formula	system	method	remark	result
AlHI(a) → AlH(a) + I(a) on the Al-terminated (10-11) face of Ni2Al3	-	harmonic transition-state theory on rev-vdW-DF2	this method missed its lab check on barriers; the saddle has no imaginary mode on a rigid slab	lg(k_fwd/s⁻¹) at 200 °C 10.5; lg(k_fwd/s⁻¹) at 300 °C 10.8; lg(k_fwd/s⁻¹) at 400 °C 11.0; log10 of the reverse rate constant in s⁻¹ at 300 °C, per site at unit coverages 6.4
Si3H8* → SiH3SiH2SiH2* + H* on Cl-precovered Co/Si-terminated CoSi(100) (8.5 Cl/nm²)	1.17 nm² surface supercell	harmonic transition-state theory on rev-vdW-DF2	this method missed its lab check on clean surfaces' barriers; the surface itself rearranges; it may split as it lands; the layer rearranges into a higher form than its reference, and a lower one may exist	lg(k_fwd/s⁻¹) at 200 °C 1.6; lg(k_fwd/s⁻¹) at 300 °C 3.3; lg(k_fwd/s⁻¹) at 400 °C 4.5
the reaction CH3CH2CH2C* → CH3CH2CHC* + H* on Co/Si-terminated CoSi2(110)	-	harmonic transition-state theory on rev-vdW-DF2	this method missed its lab check on barriers	lg(k_fwd/s⁻¹) at 200 °C 4.9; lg(k_fwd/s⁻¹) at 300 °C 6.2; lg(k_fwd/s⁻¹) at 400 °C 7.2; log10 of the reverse rate constant in s⁻¹ at 300 °C, per site at unit coverages 8.5
reaction MoH2Cp2* → MoH2(cyclo[CCHCHCHCH])(Cp)* + H* on Mo(110) precovered with 1.7 (Cp) per nm²	1.75 nm² surface supercell	harmonic transition-state theory on RPBE//rev-vdW-DF2	an adsorbate's ring lies on the surface, and has nearly left its metal; may be too fast, as any rise to the separated fragments isn't counted	lg(k_fwd/s⁻¹) at 200 °C 3.8; lg(k_fwd/s⁻¹) at 300 °C 5.4; lg(k_fwd/s⁻¹) at 400 °C 6.5
SiI4* scission to SiI3* + I* on Si-terminated ZrSi2 (021) (axis convention c < a < b)	-	harmonic transition-state theory on r²SCAN+rVV10//rev-vdW-DF2	the same calculation in rev-vdW-DF2 missed its lab check on barriers; it probably has a faster way to split	lg(k_fwd/s⁻¹) at 200 °C 10.8; lg(k_fwd/s⁻¹) at 300 °C 11.1; lg(k_fwd/s⁻¹) at 400 °C 11.4; log10 of the reverse rate constant in s⁻¹ at 300 °C, per site at unit coverages -1.3
reaction AlH3(N(CH3)3)* → AlH3* + N(CH3)3* on Al-terminated γ-TiAl(110) precovered with 7.3 Br per nm²	1.37 nm² surface supercell	harmonic transition-state theory on r²SCAN+rVV10//rev-vdW-DF2	the same calculation in rev-vdW-DF2 missed its lab check on clean surfaces' barriers; the surface itself rearranges; the layer rearranges into a lower form than its reference; an adsorbed state may be short-lived; it may split as it lands; the layer has a lower arrangement that the search missed; the barrier may be too high, as the path starts above the reactants' lowest state; the saddle has no imaginary mode on a rigid slab; counts from the reactant's rearranged layer; the top may be too high, as its layer is in a higher form than the reactant's; may include a further rebuilding of the surface; the slab's lower magnetic state isn't used; may be too fast, as any rise to the separated fragments isn't counted	lg(k_fwd/s⁻¹) at 200 °C 0.3; lg(k_fwd/s⁻¹) at 300 °C 2.6; lg(k_fwd/s⁻¹) at 400 °C 4.1
reaction Al(C2H5)(acac)* → Al(C2H5)* + acac* on Al/Cu-terminated η2-CuAl(001) (axes b < c < a)	acac: acetylacetonate	harmonic transition-state theory on rev-vdW-DF2	this method missed its lab check on barriers	lg(k_fwd/s⁻¹) at 200 °C -3.8; lg(k_fwd/s⁻¹) at 300 °C -0.5; lg(k_fwd/s⁻¹) at 400 °C 1.9; log10 of the reverse rate constant in s⁻¹ at 300 °C, per site at unit coverages 7.5
reaction AlH3(N(CH3)3)* → AlH2(N(CH3)3)* + H* on Al-terminated Al3Ta(110) precovered with 7.2 Br per nm²	1.4 nm² surface supercell	harmonic transition-state theory on r²SCAN+rVV10//rev-vdW-DF2	the same calculation in rev-vdW-DF2 missed its lab check on clean surfaces' barriers; the surface itself rearranges; the layer has a lower arrangement that the search missed; may include a further rebuilding of the surface; may be too fast, as any rise to the separated fragments isn't counted	lg(k_fwd/s⁻¹) at 200 °C 4.7; lg(k_fwd/s⁻¹) at 300 °C 5.8; lg(k_fwd/s⁻¹) at 400 °C 6.6
CH3CHCH(a) → CH2CHCH(a) + H(a) on the Si-terminated (110) face of Mo5Si3	-	harmonic transition-state theory on rev-vdW-DF2	this method missed its lab check on barriers; a much lower path may exist	lg(k_fwd/s⁻¹) at 200 °C 1.1; lg(k_fwd/s⁻¹) at 300 °C 3.0; lg(k_fwd/s⁻¹) at 400 °C 4.4; log10 of the reverse rate constant in s⁻¹ at 300 °C, per site at unit coverages 2.6
hydrogen transfer to the surface (CH3C(CH3)CH3* → CH3C(CH2)CH3* + H*) on tetragonal WSi2(112) with Si termination and an initial Si adatom density of 14.5 nm⁻²	1.24 nm² surface supercell	harmonic transition-state theory on optB88-vdW//rev-vdW-DF2	the same calculation in rev-vdW-DF2 missed its lab check on clean surfaces' barriers; the surface itself rearranges; the layer rearranges into a lower form than its reference; an adsorbed state may be short-lived; the search may have missed a lower arrangement of the layer	lg(k_fwd/s⁻¹) at 200 °C -3.6; lg(k_fwd/s⁻¹) at 300 °C -0.7; lg(k_fwd/s⁻¹) at 400 °C 1.4
reaction Hf(N(CH3)2)4(NH2)* → Hf(N(CH3)2)4(NH)* + H* on Hf/N-terminated HfN(100)	-	harmonic transition-state theory on RPBE//rev-vdW-DF2	-	lg(k_fwd/s⁻¹) at 200 °C 1.6; lg(k_fwd/s⁻¹) at 300 °C 3.6; lg(k_fwd/s⁻¹) at 400 °C 5.0; log10 of the reverse rate constant in s⁻¹ at 300 °C, per site at unit coverages -4.7
the reaction RhF6* → RhF5* + F* on Rh(111) precovered with 9.9 O per nm²	1.01 nm² cell	harmonic transition-state theory on rev-vdW-DF2	this method missed its lab check on clean surfaces' barriers; the layer rearranges into a higher form than its reference, and a lower one may exist; the barrier may be too high, as the path starts above the reactants' lowest state; the search may have missed a lower arrangement of the layer; no saddle was found on the path; may be too fast, as any rise to the separated fragments isn't counted	lg(k_fwd/s⁻¹) at 200 °C -0.9; lg(k_fwd/s⁻¹) at 300 °C 1.7; lg(k_fwd/s⁻¹) at 400 °C 3.6